Simulation summary

formula; method; E_rel (referenced to the quartz form) [kJ/mol per T]
cancrinite-type SiO2 at 1.5 bar and 365 K; PBE-D3(BJ); 10.4
GeO2 with the LAU topology at 202 K and 1 bar; PBE-D3(BJ); 13.6